Simulation summary

crystal & space group & system & functional & remark & m$_{e}$* [mₑ] & lab value \\
\hline
ScGaAl$_{2}$N$_{4}$ & Cm & - & r2SCAN meta-GGA & - & 0.30 & - \\
Cs6OSe2 & P-3m1 & at 1 GPa & HSE06 hybrid DFT & - & 0.34 & - \\
SnGe2Br6 & C2/m & - & r²SCAN+rVV10 & - & 0.40 & - \\
K$_{3}$Tl$_{2}$Br$_{5}$ & I4/mmm & - & DFT (PBEsol) & - & 0.37 & - \\
NaLiB$_{2}$C$_{2}$ & P-6m2 & - & DFT (PBEsol) & - & 0.34 & - \\
Ge$_{2}$BiSe$_{3}$ & C2/m & - & r²SCAN+rVV10 & - & 0.26 & - \\
cadmium aluminate & Imma & - & DFT (PBEsol) & - & 0.29 & - \\
GeSi$_{5}$ & P-3m1 & - & GFN1-xTB (tight binding) & - & 0.34 & - \\
CsLaS$_{2}$ & R-3m & +1.6% equibiaxial strain in (11-20) & LDA (VWN) & doubtful & 0.59 & - \\
KCuBi$_{2}$O$_{2}$Se$_{2}$ & P-4m2 & in the AgCuBi$_{2}$O$_{2}$Se$_{2}$ lattice & LAK & - & 0.25 & - \\
ordered Ge$_{1.5}$Si$_{1.5}$N$_{4}$ & R3 & - & SCAN+rVV10 & - & 0.35 & - \\
SrGe2I6 & C2/m & +1% biaxial strain in the (001) plane & DFT-LDA & - & 0.43 & - \\
C$_{3}$S$_{8}$ & P-1 & at 1 GPa & rVV10 & - & 1.30 & - \\
C$_{18}$H$_{10}$Cl$_{2}$N$_{2}$ & P2$_{1}$/c & - & r²SCAN+D3(BJ) & doubtful & 3.67 & - \\
PdS$_{2}$Br$_{6}$ & P-1 & at 2 GPa & GLLB-SC & - & 0.57 & - \\
rock salt zinc oxide & - & -1% uniaxial strain parallel to [111] & mBJ & - & 0.30 & unstrained ZnO (wurtzite, P63mc): electron mass = 0.24 m_e \\
SrMoWS$_{6}$ & C2/m & - & r2SCAN meta-GGA & - & 0.60 & - \\
SrCaFeN$_{2}$ & C2/m & -0.75% uniaxial strain parallel to [100] & DFT (PBEsol) & doubtful & 3.24 & - \\
AgAs$_{2}$BiSe$_{6}$ & - & isolated sheet, in the AgP$_{2}$BiSe$_{6}$ lattice & DFT (PBEsol) & - & 0.11 & - \\
C4H5IN2O & P-1 & -3% biaxial strain in the (010) plane & N12 & doubtful & 1.57 & - \\
ScNbO4 & Cmmm & +1.6% uniaxial strain along [100], other dimensions held & r2SCAN meta-GGA & - & 0.85 & - \\
LiSc2BiO6 & R3 & - & r2SCAN meta-GGA & doubtful & 0.79 & - \\
CaGe$_{2}$S$_{3}$ & I4/mmm & in the CaSn$_{2}$S$_{3}$ lattice & DFT (PBEsol) & - & 0.19 & - \\
CaTiF6 & Fm-3m & +2% biaxial strain in the (001) plane, other dimensions held & r2SCAN meta-GGA & doubtful & 5.51 & - \\